Simulation summary

compound & space group & theory & remark & mixing enthalpy with respect to I4mm HfTiN$_2$O and I4mm HfTiN$_2$S [meV atom⁻¹] \\
\hline
Ti$_2$Hf$_2$N$_4$SO & Amm2, orthorhombic & WC & doubtful: it includes the strain energy of another functional's geometry & 62.90 \\